LDA (VWN) predicts that CaMgTl2I6 [Pm] (remark: doubtful: it includes the strain energy of another functional's geometry) has a mixing energy relative to CaTlI3 and MgTlI3 in the P21/m structure of 5.084 meV atom⁻¹.